Computed values

According to TASK, V_Al near the interface of coherently strained Al₀.₂₅Ga₀.₇₅N on GaN(0001) (6.1 Å from interface 2 into the Al₀.₂₅Ga₀.₇₅N facing the N-polar (0001̄) face of GaN, bonded to 4 N) (remark: one site in one model; the defect moves or rebonds away from this site; the same calculation in HSE06 missed its lab check) has an effective U for charge state +3 of 1.23 eV. At the HISS level, the C vacancy (V_C) near the SiO₂/4H-SiC(11̄00) interface (4H-SiC side of interface 2, depth 1.2 Å, site with 4 Si neighbors) (remark: one site in one model; not converged with the cell's size; the same calculation in HSE06 missed its lab check) shows an effective U for charge state +1 of 0.29 eV. At the HSE06+D3(BJ) level, a near-interface oxygen interstitial in a-HfO₂/ML-MoS₂ (0.2 Å into the monolayer MoS2 from interface 2, bonded to 1 Hf + 1 S at charge 0, bonded to 1 H + 2 Hf at charge -2) (remark: one site in one model; the defect moves or rebonds away from this site; its depth differs with its charge; this method missed its lab check) shows an effective U for charge state -1 of -0.36 eV. According to r2SCAN, a Ga vacancy near the interface of SiO₂ on polar Al₀.₂₅Ga₀.₇₅N (3.2 Å deep in Al₀.₂₅Ga₀.₇₅N, measured from interface 1 (metal-polar (0001) face of Al₀.₂₅Ga₀.₇₅N against SiO₂), 4 N neighbours) (remark: one site in one model; not converged with the cell's size; the same calculation in HSE06 missed its lab check) has an effective U for charge state -2 of 0.74 eV.